Computed values

Q: What does hybrid DFT (HSE06) give for monoclinic Hf3SiS8 [C2/m]?
A: The calculated direct gap Eg^dir is 2.04 eV and the calculated band gap including spin-orbit coupling is 2.02 eV.

Task: estimate the DFT (r2SCAN) result for tetragonal Zr3Ba3O8 [P4/mmm].
Answer: calculated density 6.10 g cm⁻³, ΔE vs. competing phases 64 meV atom⁻¹, cohesive energy of the solid 6.64 eV per atom and electronic density of states at the Fermi level N(EF) 0.08 per eV per atom

Task: estimate the DFT (r2SCAN) result for rhombohedral Au2NiO2(100) surface [R-3m] (slab: large).
Answer: r²SCAN ΔE_ads(S) -0.03 eV

Q: What does DFT (r2SCAN) give for triclinic In3Mg2S6 [P1]?
A: The EST (hole) is 0.90 eV and the energy of the self-trapped hole level above the valence band maximum is 1.81 eV.

Task: estimate the DFT (r2SCAN) result for Au2In3 [P63/mmc].
Answer: bulk modulus K 77 GPa

Q: What does DFT (r2SCAN) give for Mg2Nb5Ir5Zn3Sb2 [Imm2]?
A: The formation energy from the elements is -0.4 eV per atom.

Q: What does hybrid DFT (HSE06) give for Li2BeMo2Si3N8 [P63/mmc]?
A: The calculated bandgap energy is 2.2 eV.

Q: What does r²SCAN+rVV10 give for rhombohedral DyCsSeS [R3m] (remark: 4f moments left out)?
A: The total magnetic moment per atom is 0.0 μB/atom.

Q: What does r²SCAN, against HSE06's band edges give for Ag_Cd in orthorhombic CdLi2SiSe4 [Pna21]?
A: The deepest defect level measured from the nearest band edge is 1.11 eV and the dopant acceptor level above the VBM is 1.11 eV.

Task: estimate the DFT (r2SCAN) result for NbRh3 [Pm-3m].
Answer: average energy of a set of vacancies 2.60 eV

Task: estimate the r²SCAN+rVV10 result for the (100) surface of MoN2 [Fd-3m].
Answer: E_surf 0.4 J/m²

Task: estimate the r²SCAN+rVV10 result for hexagonal MoW3Ta3LaS14 [P63/m].
Answer: formation energy from the elements -1.2 eV per atom

Task: estimate the DFT (r2SCAN) result for CuInMo2O8 [P-1].
Answer: calculated density 4.20 g cm⁻³, ΔE vs. competing phases 41 meV atom⁻¹ and cohesive energy of the solid 5.16 eV per atom

Task: estimate the DFT (r2SCAN) result for cubic Mg3N2(111) surface.
Answer: VBM depth below vacuum 3.5 eV

Task: estimate the DFT (r2SCAN) result for monoclinic Cr5Ge3 [Cc].
Answer: rigidity modulus 52 GPa and Young's modulus of elasticity 126 GPa

Task: estimate the r²SCAN+U result for tetragonal TaTi3FeO10 [P42nm].
Answer: calculated density 5.57 g cm⁻³ and ΔE vs. competing phases 15 meV atom⁻¹

Task: estimate the r²SCAN+rVV10 result for ScAl3Te6 [P-31c].
Answer: calculated density 3.83 g cm⁻³, ΔE vs. competing phases 21 meV atom⁻¹ and cohesive energy of the solid 3.78 eV per atom

Task: estimate the DFT (PBEsol) result for cubic InHfIr2 [Fm-3m].
Answer: total magnetic moment per atom 0.0 μB/atom

Task: estimate the DFT (r2SCAN) result for tetragonal Zn3Be4PdNi5(001) surface [I4mm] (non-spin-polarized).
Answer: E_surf 1.2 J/m²

Task: estimate the DFT (r2SCAN) result for cubic InPt4Hf4Sb3 [P-43m].
Answer: cell volume per atom 22 Å^3/atom

Q: What does DFT (r2SCAN) give for rhombohedral CdCaO2(10-14) surface [R-3m]?
A: The VBM depth below vacuum is 4.6 eV.

Task: estimate the HSE06+D3 result for bytízite (Cu3SbSe3).
Answer: total magnetic moment per atom 0.0 μB/atom

Task: estimate the DFT (r2SCAN) result for MgTa2N4 [R-3].
Answer: calculated density 6.80 g cm⁻³, ΔE vs. competing phases 87 meV atom⁻¹ and cohesive energy of the solid 6.46 eV per atom

Q: What does hybrid DFT (HSE06) give for triclinic BeMn15Ca8P16 [P1]?
A: The calculated bandgap energy is 1.3 eV.